formula  space group  case  functional  remark  E_vac − EF [eV]
RhPtPd2Ga2(110) surface  #26  3.6-Å-thick slab  hybrid DFT (HSE06)  -  4.8
Zr2TiNbN4(110) surface  #99  6.7-Å-thick slab  r2SCAN+SOC  -  2.4
ZrB12(001) surface  #225  7.4-Å-thick slab  MVS  -  5.6
Au4Cu  I4/mmm  (101) surface, 8.5 Å film  hybrid DFT (HSE06)  doubtful  4.9
BaPd4Ge4(001) surface  #87  7.2-Å-thick slab  hybrid DFT (HSE06)  -  4.1
Ba3LaAg4(110) surface  #123  5.6-Å-thick slab  DFT (r2SCAN)  -  2.4
Hf5TaC6(010) surface  #12  9.7-Å-thick slab  DFT (r2SCAN)  -  3.2
CoPt(11-20) surface  #160  6.7-Å-thick slab  r2SCAN+rVV10  -  4.9
CaPtAs(11-20) surface  #187  4.2-Å-thick slab  DFT-PBEsol  -  3.9
Au3In5Sb(010) surface  #44  20.9-Å-thick slab  BEEF-vdW  -  4.2
TaWN2(110) surface  #36  12.2-Å-thick slab  BEEF-vdW  -  4.2
Nb2Co(101) surface  #140  5.7-Å-thick slab  DFT (r2SCAN)  -  4.1
KZrTe2  -  (11-20)-oriented slab, roughly 8 angstroms thick, using the ordered phase's crystallographic axes, outermost potassium atoms replaced by sodium  hybrid DFT (HSE06)  -  4.0
YNi4GaAl2(10-10) surface  #166  4.6-Å-thick slab  DFT (r2SCAN)  -  4.0
TiNbSb  P4/nmm  (001) surface, 17.6 Å film  DFT-PBEsol  -  3.9
CoPt2Al4(0001) surface  #166  6.8-Å-thick slab  HSEsol+SOC  doubtful  4.6
NbS2  -  As substituting for S in a sheet, 1 in 24  hybrid DFT (HSE06)  -  5.6
MgHf2In3(110) surface  #123  4.4-Å-thick slab  DFT (LDA)  -  4.2
HfGaAl(001) surface  #129  20.9-Å-thick slab  DFT (r2SCAN)  -  4.2
HfZrMoZn(110) surface  #216  9.3-Å-thick slab  optB86b-vdW  -  4.3
NbW3(110) surface  #225  9.0-Å-thick slab  WC  -  4.4
Pt2Ag3  R-3m  (10-11) surface, 7.2 Å film  hybrid DFT (HSE06)  -  4.7
B27 TiSi(110) surface  -  9.5-Å-thick slab  DFT-PBEsol  -  4.1
CaIrSn  -  (100)-oriented slab, ≈11-Å-thick layer, indices in the ordered crystal's lattice basis  DFT (r2SCAN)  -  3.4